When the reaction C2H6ClOSi* + H* → C2H7ClOSi at a full inhibitor layer of dichlorodimethylsilane (bound by SiMe2Cl2 + H* → SiC2H6Cl* + HCl; 3.3 per nm²) on OH-terminated amorphous HfO2 (6.7 OH nm⁻²) (1.19 nm² cell) is calculated with HSE06-D3(BJ)//r²SCAN+rVV10 (remark: r2SCAN+rVV10 missed its lab check on layers' densities and losses; one patch of a glass that a learned potential made; the saddle may be that of another motion), the activation barrier is 0.78 eV and the largest barrier from a minimum on the path itself is 0.88 eV. We ran rev-vdW-DF2//r²SCAN+rVV10 on the reaction C2F3O2* + H2 → CF3COOH + H* at a full inhibitor layer of CF3COOH (bound by CF3COOH → C2O2F3* + ½ H2; 5.6 per nm²) on bare TiN(100) surface (1.78 nm² cell) (remark: r2SCAN+rVV10 missed its lab check on layers' densities and losses; a higher saddle may lie on the way) and found that its activation barrier (from the adsorbed state) is 1.62 eV and its transition-state energy (relative to the separated reactants) is 1.59 eV. When the reaction RuCp2 → Ru(C5H5)* + C5H5* (opening one of the surface's Si-O bonds; RuCp2 = bis(cyclopentadienyl)ruthenium) on dehydrated surface of amorphous SiO2 bearing strained, exposed Si centers and 1.4 free OH groups per square nanometer (1.45 nm² cell) is calculated with rev-vdW-DF2//r²SCAN+rVV10 (remark: r2SCAN+rVV10 missed its lab check on barriers; an unconfirmed saddle; one patch of a glass that a learned potential made; the slab has a lower form), the activation barrier (from the adsorbed state) is 1.17 eV and the transition-state energy (relative to the separated reactants) is 0.43 eV.